Within HSE06, Ca₂Zn₃S₄Te in R3m, no. 160 is found to have a calculated smallest direct gap of 1.117 eV. Within WC, Mg₂BeS₃ in Cc, no. 9 is found to have a calculated smallest direct gap of 3.477 eV. Within r2SCAN, NaPt₂S₃ in R-3m, no. 166 (lattice parameters set to NaPt₂Se₃ values) is found to have a calculated smallest direct gap of 1.216 eV. BeHF in I2₁2₁2₁, no. 24 was studied in HSE06, where its calculated smallest direct gap equals 7.843 eV. NaGeN in P6₃mc, no. 186 was studied in HSE06, where its calculated smallest direct gap equals 3.041 eV. POFCl₂ in P2₁/c, no. 14 (at a pressure of 2 GPa) was studied in rVV10, where its calculated smallest direct gap equals 4.875 eV. Within HISS, ordered In₀.₂Ga₀.₈P in R3m, no. 160 (under uniaxial strain of +1% in the [0001] direction) is found to have a calculated smallest direct gap of 2.373 eV. When CdAl2S4 (I-4) is measured, the band gap is 4.2 eV (tetragonal, approximate). defect chalcopyrite CdAl2S4 in I-4 was studied in HSE06@PBE, where its calculated smallest direct gap equals 4.019 eV. CsAgHgSe2 in I-4m2 was studied in HSE06, where its calculated smallest direct gap equals 1.053 eV. Within LDA, Sn₄SiS₄Se₆ in P3m1, no. 156 is found to have a calculated smallest direct gap of 0.569 eV. CdHgSSe in R3m, no. 160 was studied in mBEEF, where its calculated smallest direct gap equals 0.217 eV. Within PBEsol, CsMg₂Cd₂P₃ in R-3m, no. 166 is found to have a calculated smallest direct gap of 0.689 eV. Experimentally, unstrained InN (P63mc) has a band gap of 0.68 eV (300 K, direct). Within HSE06, hexagonal InN (under uniaxial strain of -1.6% in the [11-20] direction) is found to have a calculated smallest direct gap of 0.692 eV, an energy relative to the unstrained cell of 1.726 meV/atom and a uniaxial stress, positive in tension of -2.833 GPa. HfSnO₄ in C2/c, no. 15 ((100)-plane biaxial strain: +1.5%, cell clamped out of plane) was studied in DD-r²SCANH, where its calculated smallest direct gap equals 5.650 eV. Within HSE06, CsLaTl2I6 in R3 (on the lattice of RbLaTl2I6) is found to have a calculated smallest direct gap of 3.920 eV. KO₂Cl in Cmcm, no. 63 was studied in AK13, where its calculated smallest direct gap equals 3.756 eV.